DFT results

[transition-state theory on ωB97M-V//r2SCAN+rVV10] AlN(0001) terminated by 75% Al-NH2 and 25% Al-NH3, following the surface step N-H(s) + MoOCl4 → N-MoOCl3(s) + HCl, reaction MoOCl3* + H2 → MoHCl3(OH)*, 1.00 nm² periodic slab, gas held at 10 Pa (remark: not checked against measurements; the polar slab has an unscreened field; the precursor's own reaction is doubtful; the product can fall back, so it assumes a further step that takes 1 s; the reference surface relaxed to a lower form; with estimated vibrations): log10 of the net rate per site in s⁻¹, ignoring competing reactions (150 °C) = -23.0, log10 of the net rate per site in s⁻¹, ignoring competing reactions (250 °C) = -18.1, log10 of the net rate per site in s⁻¹, ignoring competing reactions (350 °C) = -15.3, log10 of the net rate per site in s⁻¹, ignoring competing reactions (450 °C) = -14.6
[RPBE on rescaled r2SCAN geometries] cubic RuSi (ruthenium monosilicide) [Pm-3m, no. 221], freestanding [111]-oriented nanowire, 0.56 nm in diameter,, 10-atom Ru5Si5 repeat unit: largest atomic magnetic moment = 0.32 μB, lowest atomic magnetic moment (negative if opposed to the largest) = -0.01 μB, net sum of the atomic magnetic moments (per 10-atom cell) = 0.98 μB
[r2SCAN+rVV10//rev-vdW-DF2] the reaction Al(CH3CH(CH2)CH3)Cl2* → AlCl2* + CH3CH(CH2)CH3* on Al/Co-terminated CoAl(110) (remark: this method puts whole depositions too far uphill; the slab's lower magnetic state isn't used): reaction energy (each species adsorbed separately) = -0.46 eV
[CCSD(T)//ωB97X-D3(BJ)] the gas-phase dissociation ZnCl(OH) → Zn(OH) + Cl (remark: not checked against measurements): bond dissociation energy at 0 K = 4.56 eV
[r2SCAN+rVV10//rev-vdW-DF2] atomic H adsorbed on Mo(110) precovered with 4.6 H per nm², 1.75 nm² cell (remark: the same calculation in rev-vdW-DF2 missed its lab check on clean surfaces): formation energy (against H2(g)) = -0.86 eV
[r2SCAN-D4/SMD//B3LYP-D4 with no outer waters and a literature proton hydration energy] reaction [NbO(O2)(OH)2(H2O)2]⁻(aq) ⇌ [NbO(O2)(OH)3(H2O)]²⁻(aq) + H⁺(aq), ligand, in any protonation state: peroxide (remark: the same calculation in ωB97M-V/SMD missed its lab check; the method's mean absolute error on like measurements is 4.0 log units): pKa at 25 °C = 12.4
[harmonic transition-state theory on rev-vdW-DF2] the reaction SiClN(CH3)2* → SiN(CH3)2* + Cl* on Si-terminated TaSi2(10-12) (remark: this method missed its lab check on barriers): log10 of the forward rate constant in s⁻¹ (200 °C) = 6.4, log10 of the forward rate constant in s⁻¹ (300 °C) = 7.6, log10 of the forward rate constant in s⁻¹ (400 °C) = 8.5, log10 of the backward rate constant in s⁻¹ (300 °C, per site at unit coverages) = 5.3
[r²SCAN] wz-AlN with a cation-site B concentration of 16.7%, (0001) thin film under 0% biaxial strain, one quasirandom Al40B8N48 supercell (remark: not checked against measurements): lattice constant a = 3.022 Å, lattice constant c = 4.849 Å
[r2SCAN-D4//ωB97X-D3(BJ)] the gas-phase dissociative ionization e⁻ + HCS → CH⁺ + S + 2 e⁻ (remark: not checked against measurements): thermochemical threshold energy at 0 K = 17.24 eV
[PBEsol on HSE06 geometries] diamond cubic silicon [Fd-3m, no. 227], H_i–O_i complex, charge 0, spin 1/2, about Cs symmetry, nucleus: Si with 1 O at 1.65 Å and 3 Si at 2.33 to 2.35 Å, 4.47 Å from the atom with the most spin (remark: this charge is never the stable one; probably depends on the cell's size): net spin on the atom (in its Voronoi cell) = 0.011 electrons
[ωB97M-V//ωB97X-D3(BJ)] the gas-phase dissociative electron attachment e⁻ + SiCl(NHMe) → Si(NHMe)⁻ + Cl (remark: not checked against measurements; a ground state's spin is unsure): thermochemical threshold energy at 0 K = 4.66 eV
[rev-vdW-DF2 with spin-orbit coupling] 7-layer stack of BN in Ab Bc Ca Ab Bc Ca Ab stacking, stacking written from the bottom layer up, anion sites capitalized (remark: not checked against measurements): share of the conduction band minimum on layer 4 from the bottom = 7 %, share of the conduction band minimum on layer 5 from the bottom = 21 %, share of the conduction band minimum on layer 6 from the bottom = 39 %, share of the conduction band minimum on layer 7 from the bottom = 32 %
[HSE06 ΔSCF] amorphous SiO2 with an amorphous HfO2 overlayer, O atom (bonded to 3 Hf at 2.08 to 2.13 Å; 2.1 Å from the defect's centre; 5.2 Å into the amorphous HfO2 from the interface) at an O vacancy (charge +2; 5.5 Å into the amorphous HfO2 from the interface) in a stack (remark: atoms' shifts narrowly missed their lab check; one small model of the interface): core-level O 1s binding-energy shift (relative to the mean line inside the amorphous HfO2 without the defect) = 0.43 eV
[binary-encounter-Bethe (BEB) theory on Hartree-Fock orbitals with an ωB97M-V threshold] gaseous Pb(OH)4, name: tetrahydroxolead (remark: not checked against measurements; too low, as an outer core shell is left out): total electron-impact ionization cross section at 12 eV = 0.0415 Å², total electron-impact ionization cross section at 15 eV = 0.465 Å², total electron-impact ionization cross section at 20 eV = 2.23 Å², total electron-impact ionization cross section at 30 eV = 5.43 Å², total electron-impact ionization cross section at 50 eV = 8.52 Å², total electron-impact ionization cross section at 70 eV = 9.59 Å²
[DD-PBE0] amorphous Ga-Zn-O (Ga:Zn = 2:1) containing one interstitial O2 molecule, void-edge site that at charge 0 holds triplet O2 bound end-on to Zn, O–Zn = 2.34 Å, distal O not bonded to a metal (remark: a learned potential made the glass; not checked against measurements, and a related check on crystals missed; one site in one model; includes a lasting rearrangement of the glass): transition level below conduction band (0/-2) = 1.44 eV, transition level below conduction band (0/-1) = 1.73 eV
[binary-encounter-Bethe (BEB) theory on Hartree-Fock orbitals with an ωB97M-V threshold] gaseous Zn(NHMe)2, name: bis(methylamido)zinc (remark: not checked against measurements): peak total electron-impact ionization cross section = 13.7 Å², electron energy at the peak of the ionization cross section = 78 eV
[RPBE//rev-vdW-DF2] reaction MoOCl4(g) + 6 SiHCl3(g) + H2(g) → MoSi2(s) + 4 SiCl4(g) + 6 HCl(g) + H2O(g) (remark: this method missed its lab check, putting depositions too far uphill): electronic reaction energy = 1.13 eV, reaction free energy with each gas at 1 bar (200 °C) = -0.29 eV, reaction free energy with each gas at 1 bar (300 °C) = -0.60 eV, reaction free energy with each gas at 1 bar (400 °C) = -0.91 eV
[r²SCAN] Co at the Σ5 [001] symmetric tilt grain boundary with (210) boundary plane in fcc Rh, solute concentration per unit boundary area: 1.24 nm⁻² (remark: this method missed its lab check): segregation energy from its most stable site in bulk Rh (negative if bound) (most stable site) = -0.26 eV
[PBEsol] cubic Al (aluminum) [Fm-3m, no. 225], Be_Al defect (remark: this method missed its lab check): relaxation volume = -7.3 Å³, slope of the formation energy with tensile biaxial strain in the (111) plane = 42 meV/%, slope of the formation energy with tensile strain under uniaxial stress along [100] = 11 meV/%
[CCSD(T)//ωB97X-D3(BJ)] gas-phase dissociative electron attachment e⁻ + nBuOH → CH3CH2CH2CHOH⁻ + H, parent molecule: 1-butanol (remark: not checked against measurements): thermochemical threshold energy at 0 K = 4.09 eV
[optB88-vdW//r2SCAN+rVV10] bare Ru(0001) surface, reaction MoO2Cl2 → MoOCl2* + O* at a full inhibitor layer of trimethoxy(propyl)silane (bound by Si(nPr)(OMe)3 → SiC6H15O3* + ½ H2; 1.9 per nm²), A = 1.57 nm² per cell (remark: not checked against measurements; the inhibitors move aside, over an unknown barrier): reaction energy (from the separated reactants to the adsorbed products) = -2.27 eV
[PBEsol ΔSCF on HSE06 geometries] SiO2/4H-SiC (polar faces, model 4), O atom (bonded to 2 Si at 1.64 Å with an angle of 131°; 3.1 Å from the defect's centre; 0.9 Å into the amorphous SiO2 from the interface at the Si face (0001) of 4H-SiC) at a regular C-C bond with added H (charge 0; spin moment 1 μB; 1.0 Å into the 4H-SiC from the interface at the Si face (0001) of 4H-SiC) in a stack (remark: atoms' shifts narrowly missed their lab check; one small model of the interface; the passivant doesn't stay bonded at the defect; the named bond stays whole, and another breaks): initial-state part of the O 1s shift (relative to the same atom without the defect) = 0.04 eV, final-state (screening) part of the O 1s shift (relative to the same atom without the defect) = 0.00 eV
[r²SCAN] interstitial hydrogen in amorphous gallium zinc oxide (Ga:Zn = 1:1), mean across sites (remark: a learned potential made the glass; not checked against measurements; in r2SCAN it would probably ionise first at some sites): lowest single-hop barrier (charge -1, H moves among the metals) = 0.78 eV
[r2SCAN+rVV10//rev-vdW-DF2] elementary step CH3OH* + * → CH3O* + H* on tetragonal WSi2(112) with Si termination (remark: not checked against measurements): reaction energy (each species adsorbed separately) = -1.50 eV
[ωB97M-V//ωB97X-D3(BJ)] the gas-phase protolysis TaF5 + HCOOH → Ta(HCOO)F4 + HF (remark: this method missed its lab check on activation energies; the saddle lies below the separated products): activation enthalpy at 298 K (from separated reactants, singlet path) = -15.5 kJ/mol
[detailed balance with unit sticking on optB88-vdW//rev-vdW-DF2] Hacac adsorbed on Al/Rh-terminated RhAl(110), Hacac: acetylacetone (enol) (remark: the same calculation in rev-vdW-DF2 missed its lab check on binding energies): log10 of the desorption rate constant in s⁻¹ (200 °C) = 7.3, log10 of the desorption rate constant in s⁻¹ (300 °C) = 9.5, log10 of the desorption rate constant in s⁻¹ (400 °C) = 11.0
[DD-r2SCAN] m-zirconium dioxide, Au_Zr defect, charge-state-specific ground-state geometry (remark: not checked against measurements): lowest principal value of the elastic dipole (positive if it expands the crystal) (charge +1, Fermi level at the valence band top) = -10.7 eV, middle principal value of the elastic dipole (positive if it expands the crystal) (charge +1, Fermi level at the valence band top) = 0.1 eV, highest principal value of the elastic dipole (positive if it expands the crystal) (charge +1, Fermi level at the valence band top) = 7.2 eV
[r2SCAN + Landauer transport] Si at the Σ5 (210)[001] symmetric tilt grain boundary in fcc Cu, substituting for Cu, 1.17 solute atoms per nm² (remark: this method missed its lab check on pure metals' clean boundaries; may not be converged): specific resistance added to the clean boundary's = 0.048 fΩ m², specific resistance = 0.189 fΩ m², mean electron reflection probability = 18.0 %, Landauer conductance per area = 0.9493 ×10¹⁵ S/m²
[r2SCAN on HSE06 geometries] 4H-SiC [P63mc], interstitial C, 4H polytype, charge 0, spin 1, about Cs symmetry, nucleus: C with 1 C at 1.36 Å and 2 Si at 1.78 Å, part of the defect and with the most spin (remark: in a test radical the isotropic part was over 25% off the all-electron value): isotropic ¹³C hyperfine coupling a = 44.9 MHz, axial ¹³C hyperfine coupling b (A∥ = a + 2b) = 27.6 MHz
[ωB97X-D3(BJ)] gaseous SbOBr3⁻, doublet, anion of: tribromooxoantimony: lowest Hirshfeld spin population on one Br atom = 0.13, highest Hirshfeld spin population on one Br atom = 0.25
[scalar-relativistic LDA] an isolated pair of neutral F and Sc atoms, lowest electronic state found, relative to the separate atoms (remark: not checked against measurements): interaction energy (1.5 Å apart) = -6.038 eV
[PBEsol] polar Pca2₁ ZrO2 containing Mn on 3.12% of cation sites together with compensating O-site vacancies on 1.56% of O sites, 0 GPa, Zr31MnO63 quasirandom supercell, single configuration, single domain, 1-axis on the long axis, 3-axis on the polarization vector as defined from cubic fluorite (remark: not checked against measurements): elastic constant C11 = 347 GPa, elastic constant C22 = 359 GPa, elastic constant C33 = 357 GPa, elastic constant C23 = 122 GPa, elastic constant C13 = 109 GPa, elastic constant C12 = 138 GPa